Computed values

Calculations on the gas-phase reaction In(OMe)3 → InH(OMe)2 + HCHO with transition-state theory on CCSD(T)//PBE0-D3(BJ) (remark: not checked against measurements) yield a base-10 logarithm of the high-pressure limiting rate constant (in s⁻¹) at 200 °C of -2.8, a base-10 logarithm of the high-pressure limiting rate constant (in s⁻¹) at 300 °C of 0.0 and a base-10 logarithm of the high-pressure limiting rate constant (in s⁻¹) at 400 °C of 2.0.
Calculations on CsCl-type RhAl(110) with 6.0 N atoms per nm², deposited at random and annealed (mean of 2 samples, 100 Å² surface cell) with r2SCAN + Boltzmann transport (remark: this method missed its lab check on pure metals; a wider cell would probably scatter more; some of the deposited atoms didn't stay) yield a fraction of drift momentum lost in surface scattering, 1 - p (0 if specular) of 0.555, a direction-averaged (ρ − ρ_bulk)·d per surface of a thick film of 15.70 μΩ cm nm, a (ρ − ρ_bulk)·d per surface of a thick film, current parallel to [001] of 19.66 μΩ cm nm and a (ρ − ρ_bulk)·d per surface of a thick film, current parallel to [1-10] of 11.77 μΩ cm nm.
Calculations on 180° domain wall on (010) in ferroelectric orthorhombic Pca2_1 HfO2 with Sr substituted for Hf at the wall (Pbca-type wall (tetragonal X2⁻ mode changes sign, polar layers in register), net charge -2, defect at fractional position (0, 0, 0) of the nonpolar parent, wall area 53 Å² per defect, wall migration by the shift-across path (O crosses the cation plane)) with r2SCAN on r2SCAN+rVV10 geometries (remark: not checked against measurements) yield an energy barrier for moving the defect-free domain wall over the same wall area of 0.856 eV.
With HSE06-D3(BJ)//r2SCAN+rVV10, we obtain for the reaction Mo(cht)(CO)3 → Mo(cht)(CO)2* + CO (Mo(cht)(CO)3 = tricarbonyl(cycloheptatriene)molybdenum) at a full inhibitor layer of butylphosphonic acid (bound by BuPO3H2 + OH* → PC4H10O3* + H2O; 3.4 per nm²), less one molecule per cell, on a-SiO2 slab with 4.1 surface OH per nm² (lateral cell area: 1.45 nm²) (remark: not checked against measurements; a spectator ligand has slipped on or left its metal; one patch of a glass that a learned potential made; the slab has a lower form) a reaction energy to the adsorbed products, relative to the separated reactants of 1.15 eV and an overall reaction energy, separated reactants to separated products of 1.32 eV.
Calculations on the ligand exchange reaction [TiO(H2O)5]²⁺ + HF → [TiF(OH)(H2O)4]²⁺ + H2O in water with PBE0-D3(BJ)/SMD//B3LYP-D4 with 12 explicit outer waters (remark: not checked against measurements, and ωB97M-V/SMD's mean absolute error on binding constants is 1.8 log units; a structure keeps a stray imaginary mode) yield a decimal logarithm of the equilibrium constant K at 25 °C of 5.8.
With PBEsol on r2SCAN+rVV10 geometries, we obtain for Gd in place of Hf paired with a vacancy of O at the 180° domain wall on (010) in polar orthorhombic (Pca21) Hf0.5Zr0.5O2 (with the tetragonal pattern reversed and the polar layers in register, which is locally Pbca, cations ordered in planes that alternate along c, charge +1, defect at (0, 0, 0) and (0.25, -0.25, 0.25) of the non-polar parent's cell, 3-fold O site, one defect per 53 Å² of wall, wall moving with oxygen crossing the cation plane) (remark: not checked against measurements; uncorrected for its images' field, which can attract the wall) an activation energy for the domain wall to step through the defect (easier direction) of 0.836 eV, a domain-wall step barrier through the defect, harder direction of 0.970 eV, an Ea for domain-wall motion past the defect (overall, easy direction) of 0.923 eV and a largest overall uphill energy for the domain wall to get past the defect, harder of the two directions of 0.970 eV.
Calculations on an individual W ad-atom on W(110) whose topmost layer has one in four atoms replaced by Sn with RPBE (remark: not checked against measurements; the added element's arrangement is assumed) yield a lowest-barrier direction's hop activation energy of 2.168 eV and an exchange diffusion barrier with a surface atom of 1.816 eV.
Calculations on a Zn atom (bonded to 4 O; 3.82 Å from the defect) at interstitial H (charge -1; as H on metal; nearest metals Zn at 1.7 Å, Zn at 1.7 Å, Zn at 2.7 Å, In at 2.9 Å and Zn at 3.0 Å) in amorphous In-Ga-Zn-O (In:Ga:Zn = 1:1:2) with LAK on r2SCAN geometries (remark: such values missed their lab check; a learned potential made the glass; usually not the lowest form at this charge) yield a C_Q(⁶⁷Zn) of 18.1 MHz.
With B2GP-PLYP-D3(BJ)//ωB97X-D3(BJ), we obtain for the gas-phase dissociative electron attachment e⁻ + TiCp(NMe2) → Ti(NMe2) + Cp⁻ (remark: not checked against measurements; a ground state's spin is unsure) a reaction threshold energy from thermochemistry at 0 K of 2.62 eV.
Calculations on an isolated pair of neutral Br and Bi atoms (lowest electronic state found, relative to the separate atoms) with scalar-relativistic Hartree-Fock (remark: not checked against measurements) yield a two-body interaction energy at 0.35 Å separation of 9955.5 eV, a two-body interaction energy at 0.4 Å separation of 6888.5 eV, a two-body interaction energy at 0.45 Å separation of 4858.2 eV, a two-body interaction energy at 0.5 Å separation of 3467.2 eV, a two-body interaction energy at 0.6 Å separation of 1886.9 eV and a two-body interaction energy at 0.7 Å separation of 1110.3 eV.
With rev-vdW-DF2, we obtain for an adatom of N on free-standing monolayer 1T-HfS2 (remark: the same atoms are lower as another defect; not checked against measurements) a binding energy of the free neutral atom to the sheet (positive if bound) of 2.14 eV.
Calculations on [Ga(NH3)3(H2O)3]3+ (solvent: water) (octahedral, S = 0) with B3LYP-D4/C-PCM with 12 explicit outer waters yield a mean length of the Ga–ammine bonds of 2.055 angstrom, an average Ga–OH₂ bond length of 2.051 angstrom, a number of hydrogen bonds donated to outer-sphere water molecules of 11 and a count of accepted hydrogen bonds from outer-sphere water of 1.
Calculations on zinc-site scandium in Ga1 In1 O4 Zn1 [R3m, no. 160] (ordered structure, charge state +1, phonon-carrier scattering neglected, defect concentration 1×10²⁰ cm⁻³, directionally averaged) with PBEsol (partly with r2SCAN force constants) + T-matrix and Boltzmann transport (remark: the same calculation in r2SCAN missed its lab check on dopants that give free carriers; the real, disordered material conducts heat much less well) yield a κL (300 K, defect mass perturbation only) of 22.8 W/(m·K).
Calculations on an m-ZrO2 (100) slab in vacuum (P21/c, 6 cation layers) (H2O coverage of 4 per 28 Å² on each side) with r2SCAN+rVV10 (remark: not checked against measurements; some molecules are loosely bound and turn easily; sensitive to the arrangement of H) yield an average bond distance in metal layer 1 counting from the face with the higher vacuum energy of 2.143 angstrom, an average bond distance in metal layer 2 counting from the face with the higher vacuum energy of 2.145 angstrom, an average bond distance in metal layer 3 counting from the face with the higher vacuum energy of 2.143 angstrom, an average bond distance in metal layer 4 counting from the face with the higher vacuum energy of 2.144 angstrom, an average bond distance in metal layer 5 counting from the face with the higher vacuum energy of 2.146 angstrom and an average bond distance in metal layer 6 counting from the face with the higher vacuum energy of 2.143 angstrom.
With ωB97M-V//ωB97X-D3(BJ), we obtain for the gas-phase unimolecular decomposition of the C3H8 cation to the C2H5 cation and neutral CH3 (parent molecule: propane) (remark: not checked against measurements) a ΔE_diss(0 K) of 1.08 eV.
With transition-state theory on r2SCAN+rVV10, we obtain for Si3H8 adsorbed on amorphous Si3N4 with 4.3 NH2 and 4.3 NH per nm² (1.16 nm² cell) (remark: not checked against measurements; one patch of a glass that a learned potential made; the slab has a lower form) an activation energy of non-dissociative desorption at 250 °C (Arrhenius) of 0.49 eV, a log10(A_des / s⁻¹) for molecular desorption at 250 °C of 17.1, a log10 of the molecular desorption rate constant in s⁻¹ at 150 °C of 11.2, a log10 of the molecular desorption rate constant in s⁻¹ at 250 °C of 12.4 and a log10 of the molecular desorption rate constant in s⁻¹ at 350 °C of 13.1.
Calculations on N on O's site in amorphous Ga-Zn oxide (Ga:Zn = 5:1) (at an O site originally bonded to Ga at 1.81 Å, Ga at 1.87 Å, Ga at 1.96 Å, Fermi level at the conduction band minimum, against ½N2 and ½O2) with r²SCAN (remark: a learned potential made the glass; not checked against measurements, and a related check on crystals missed; one site in one model) yield a formation energy in charge state +1 of 6.15 eV and a formation energy in charge state -1 of 3.31 eV.
Calculations on wurtzite AlN alloyed with Y at 16.7% of the cation sites ((0001) film, +2% biaxial strain, one Al40Y8N48 SQS, lowest-barrier unconstrained switching path found, 48 f.u.) with GGA-PBEsol (remark: not checked against measurements) yield a polarisation switching barrier of 56.2 meV per formula unit.
Calculations on CH2CCH adsorbed on the Ir(111) surface with optB88-vdW//rev-vdW-DF2 (remark: the same calculation in rev-vdW-DF2 missed its lab check) yield a formation energy with CH4(g) and H2(g) as reference states of 2.50 eV.
Calculations on Ge-Ge bond cleavage by HF in the germanium cluster model Ge(GeH3)F2-GeH3 in water (3 extra explicit H2O, [etchant] = 1 M, direct route, no adduct) with ωB97M-V/C-PCM//B3LYP-D4 (remark: this method missed its lab check) yield a G(reactant complex) − G(separated reactants) at 25 °C of 35.7 kJ mol⁻¹, a ΔG of the intermediate vs. separated reactants (bond broken, new group bound to the center, 25 °C) of 155.9 kJ mol⁻¹, a Gibbs free energy of TS2 (2 H transfers) relative to the separated reactants at 25 °C of 167.3 kJ mol⁻¹ and a Gibbs free energy of the product complex relative to the separated reactants at 25 °C of 12.9 kJ mol⁻¹.
With GGA-PBEsol, we obtain for wurtzite ZnO alloyed with Sr at 4.17% of the cation sites (cell and ions relaxed to zero stress, one Zn46Sr2O48 SQS cell, single ferroelectric domain) (remark: not checked against measurements) a C11 of 193 GPa, a C12 of 119 GPa, a C13 of 107 GPa, a C33 of 200 GPa and a C44 of 34 GPa.
With r2SCAN on HSE06 geometries, we obtain for interstitial oxygen in corundum (Al2O3) (charge -1, spin 1/2, about C2 symmetry, nucleus: Al with 6 O at 1.84 to 2.06 Å, 1.84 Å from the atom with the most spin, mean of 2 alike) (remark: this charge is never the stable one) an aluminum-27 nuclear quadrupole coupling eQV_zz/h of -7.90 MHz and an atomic spin population (Voronoi partitioning) of -0.005 electrons.
Calculations on the aqueous conversion of [Ga(NH3)3(H2O)3]³⁺ (octahedral, singlet) to [Ga(NH3)3(H2O)2]³⁺ (trigonal bipyramidal, singlet) (mass-balanced with liquid-phase water) with PBE0-D3(BJ)/SMD//B3LYP-D4 with no outer waters (remark: not checked against measurements) yield a ΔG°(25 °C) of 13.8 kJ mol⁻¹.
Calculations on hydrogen in an interstitial position in wurtzite BeO (in the q = -1 charge state) with GGA-PBEsol yield a distance between H and its 3 nearest Be neighbours of 1.45 angstrom, a force constant k of the H–Be stretch (3 nearest Be atoms) of 3.7 eV/Å², a distance between H and its 3 nearest O neighbours of 2.00 angstrom, a force constant k of the H–O stretch (3 nearest O atoms) of 4.6 eV/Å², a distance from H to each of its 4th through 6th closest O neighbors of 2.04 angstrom and a k_stretch(H–O) for the 4th–6th nearest O of 5.0 eV/Å².
Calculations on Lu6 Ni2 Sn1 [Immm, no. 71] (relaxed using the r2SCAN functional, a the shortest axis and c the longest) with r2SCAN + spin-orbit coupling + Boltzmann transport with a constant mean free path (remark: the same calculation in r2SCAN missed its lab check) yield an ordinary RH at 295 K (H ∥ a, low-field limit, negative if electron-like) of -4.95 ×10⁻¹⁰ m³/C, a weak-field ordinary Hall coefficient at 295 K with the magnetic field along the b axis of 10.3 ×10⁻¹⁰ m³/C, a low-field ordinary Hall coefficient RH at 295 K for B ∥ c of 0.545 ×10⁻¹⁰ m³/C and a direction-averaged ordinary low-field Hall coefficient RH at 295 K (negative for electrons) of 1.95 ×10⁻¹⁰ m³/C.
Calculations on Pt cluster with 3 atoms on H-covered Si(111), at one H per top Si atom (lowest energy found, reactions with the surface allowed) with rev-vdW-DF2 (remark: the same calculation in r2SCAN+rVV10 missed its lab check; it reacts with the surface, and a lower structure may well be missing; the program warned about an electronic state) yield a per-atom atomization energy of the supported cluster, to free atoms and the bare surface of 5.04 eV.
Calculations on a Zr atom (bonded to 5 O at 1.97 to 2.29 Å; 2.1 Å from the defect's centre; 0.4 Å into the amorphous ZrO2 from the interface) at an O vacancy (charge 0; 0.3 Å into the amorphous Al2O3 from the interface) in a stack of amorphous Al2O3 with an amorphous ZrO2 overlayer with PBEsol ΔSCF on HSE06 geometries (remark: atoms' shifts narrowly missed their lab check; one small model of the interface) yield a core-level shift (CLS) of Zr 3d from its mean binding energy inside the pristine (defect-free) amorphous ZrO2 of -0.74 eV, an initial-state Zr 3d CLS vs. the mean line of the defect-free a-ZrO2 interior of -0.50 eV and a core-hole relaxation contribution to the Zr 3d chemical shift vs. the defect-free a-ZrO2 interior average of -0.24 eV.
Calculations on the gas-phase reaction Pd(Me-amd)2 → Pd(Me-amd) + Me-amd (Me-amd: N,N'-dimethylacetamidinato) with a collision-limit estimate on ωB97M(2)//PBE0-D3(BJ) (remark: not checked against measurements) yield a log₁₀ of the upper-bound high-pressure-limit rate coefficient in s⁻¹ at 200 °C of -17.8, a log₁₀ of the upper-bound high-pressure-limit rate coefficient in s⁻¹ at 300 °C of -10.9 and a log₁₀ of the upper-bound high-pressure-limit rate coefficient in s⁻¹ at 400 °C of -6.0.
Calculations on Al1 N1 [P63mc, no. 186] (WZ, (0001)[1-100] shear loading, other σij = 0) with r²SCAN yield a shear component of the Cauchy stress at an imposed shear strain of 21% of 19.9 GPa, a shear component of the Cauchy stress at an imposed shear strain of 24.5% of 21.4 GPa, a shear component of the Cauchy stress at an imposed shear strain of 28% of 22.1 GPa, a shear component of the Cauchy stress at an imposed shear strain of 31.5% of 21.9 GPa and a shear component of the Cauchy stress at an imposed shear strain of 35% of 19.1 GPa.
Calculations on the aqueous cleavage of the Si-N bond of Si(NH2)3-NHSiH3 (a cluster model of silicon nitride) by NH3 (3 further explicit waters, etchant at 1 mol/L, associative path) with ωB97M-V/C-PCM//B3LYP-D4 (remark: this method missed its lab check; in ωB97M-V/SMD it lies below a neighboring minimum, so is no barrier from that side) yield a relative Gibbs energy of TS2 (hydrogen transfer, 25 °C, separated reactants as zero) of 102.7 kJ mol⁻¹.
Calculations on the decomposition of chemisorbed or physisorbed SiCl3CH2CHCH2 to surface-bound SiCl2CH2CHCH2 and Cl on Co/Si-terminated CoSi(100) with harmonic transition-state theory on r2SCAN+rVV10//rev-vdW-DF2 (remark: the same calculation in rev-vdW-DF2 missed its lab check on barriers; DFT didn't follow the whole path; the slab's lower magnetic state isn't used) yield a log10 of the reverse rate constant in s⁻¹ at 300 °C, per site at unit coverages of -0.4 and a log10 of the fraction of gas-phase collisions with the surface that lead to reaction at 300 °C of 0.0.
With ωB97M-V with measured sublimation enthalpies and rev-vdW-DF2's formation energy of the solid, we obtain for the reaction Nb(CH3O)5(g) + 2 SiH3N(CH3)2(g) → NbSi2(s) + 2 CH3NCH2(g) + 5 CO(g) + 23/2 H2(g) (remark: this method missed its lab check) a change in enthalpy on reaction, ΔH, at 298 K of 8.55 eV.